First-principles data

gas-phase reaction Si(OMe)3(iPr-amd) → Si(OMe)3 + iPr-amd, iPr-amd: N,N'-diisopropylacetamidinato
functional: PBE0-D3(BJ)
remark: not checked against measurements
DH_298 (bond dissociation enthalpy): 405.4 kJ/mol
reaction entropy change at 298 K, 1 bar: 234 J/(mol K)

gas-phase reaction InH2Cl → InH2 + Cl
functional: r²SCAN-D4//PBE0-D3(BJ)
remark: not checked against measurements
DH_298 (bond dissociation enthalpy): 408.7 kJ/mol

gas-phase reaction FeBr → Fe + Br
functional: r²SCAN-D4//PBE0-D3(BJ)
remark: a ground state's spin is unsure
DH_298 (bond dissociation enthalpy): 314.4 kJ/mol

the gas-phase reaction ZnEt2(OH2) → ZnEt2 + H2O
functional: r²SCAN-D4//PBE0-D3(BJ)
remark: not checked against measurements
DH_298 (bond dissociation enthalpy): 24.4 kJ/mol

gas-phase reaction As(nPr)Cl2 → AsCl2 + nPr
functional: CCSD(T)//PBE0-D3(BJ)
DH_298 (bond dissociation enthalpy): 259.9 kJ/mol

the gas-phase reaction Hf(MeCp)(OiPr)3 → Hf(MeCp)(OiPr)2 + OiPr
functional: PBE0-D3(BJ)
remark: not checked against measurements
DH_298 (bond dissociation enthalpy): 454.5 kJ/mol
reaction entropy change at 298 K, 1 bar: 193 J/(mol K)

gas-phase reaction MgCp2(CO) → MgCp2 + CO
functional: ωB97M-V//PBE0-D3(BJ)
remark: not checked against measurements; a ligand is only loosely held
DH_298 (bond dissociation enthalpy): 4.7 kJ/mol
reaction Gibbs energy, ΔrG, at T = 298 K and p = 1 bar: -20 kJ/mol
reaction Gibbs energy, ΔrG, at T = 500 K and p = 1 bar: -41 kJ/mol
reaction Gibbs energy, ΔrG, at T = 700 K and p = 1 bar: -62 kJ/mol

gas-phase reaction WBr2 → WBr + Br
functional: PBE0-D3(BJ)
remark: a ground state's spin is unsure
DH_298 (bond dissociation enthalpy): 372.9 kJ/mol
reaction entropy change at 298 K, 1 bar: 113 J/(mol K)

the gas-phase reaction Sn(NHMe)4 → Sn(NHMe)3 + NHMe
functional: r²SCAN-D4//PBE0-D3(BJ)
remark: not checked against measurements
DH_298 (bond dissociation enthalpy): 221.8 kJ/mol

the gas-phase reaction WOF4(PH3) → WOF4 + PH3
functional: CCSD(T)//PBE0-D3(BJ)
DH_298 (bond dissociation enthalpy): 45.3 kJ/mol

gas-phase reaction ReCp(CO)2(PF3) → ReCp(CO)2 + PF3
functional: ωB97M(2)//PBE0-D3(BJ)
remark: not checked against measurements
DH_298 (bond dissociation enthalpy): 291.9 kJ/mol

the gas-phase reaction SiH3(CH2SiMe3) → SiH3 + CH2SiMe3
functional: PBE0-D3(BJ)
DH_298 (bond dissociation enthalpy): 357.4 kJ/mol
reaction entropy change at 298 K, 1 bar: 178 J/(mol K)

gas-phase reaction TaF4(NMe2) → TaF4 + NMe2
functional: ωB97M(2)//PBE0-D3(BJ)
remark: not checked against measurements
DH_298 (bond dissociation enthalpy): 368.3 kJ/mol

gas-phase reaction ZnMe(Me-amd) → ZnMe + Me-amd, Me-amd: N,N'-dimethylacetamidinato
functional: PBE0-D3(BJ)
remark: not checked against measurements
DH_298 (bond dissociation enthalpy): 339.6 kJ/mol
reaction entropy change at 298 K, 1 bar: 153 J/(mol K)

gas-phase reaction RuH2(CO)4 → RuH2(CO)3 + CO
functional: ωB97M-V//PBE0-D3(BJ)
remark: this method missed its lab check
DH_298 (bond dissociation enthalpy): 148.2 kJ/mol
reaction Gibbs energy, ΔrG, at T = 298 K and p = 1 bar: 100 kJ/mol
reaction Gibbs energy, ΔrG, at T = 500 K and p = 1 bar: 67 kJ/mol
reaction Gibbs energy, ΔrG, at T = 700 K and p = 1 bar: 33 kJ/mol

gas-phase reaction AlMeCl2(SMe2) → AlMeCl2 + Me2S
functional: PBE0-D3(BJ)
remark: this method missed its lab check
DH_298 (bond dissociation enthalpy): 109.2 kJ/mol
reaction entropy change at 298 K, 1 bar: 158 J/(mol K)